DFT results

[MACE-MPA-0 (machine-learned potential)] C₃InLuN₆ (#146): lowest ω_opt(Γ) (< 0 if imaginary) = 88.30 cm^-1
[PET-OMat-S (machine-learned potential)] Cu2Au2In3Sn (Pmm2): lowest ω_opt(Γ) (< 0 if imaginary) = 13.81 cm^-1